Simulation summary

triclinic GeC2Sn3Si2 [P1, no. 1] by GGA-PBEsol -> formation energy referenced to the Cm phases of Ge3Sn3Si2 and C3Sn3Si2 20.79 meV atom⁻¹